Formula, Case, Functional, Remark, Eigenvalue of A(²⁹Si) closest to zero [MHz], Intermediate-magnitude principal value of the ²⁹Si hyperfine tensor [MHz], Silicon-29 hyperfine interaction along the principal axis of strongest coupling [MHz]
zinc-blende carborundum, "cobalt at the silicon position (Co_Si), 3C polytype, charge -2, spin 3/2, about Td symmetry, nucleus: Si with 4 C at 1.82 to 1.90 Å, 3.07 Å from the atom with the most spin, mean of 12 alike", HSE06 hybrid DFT, the isotropic part lacks core polarization, -1.73, -2.03, -2.91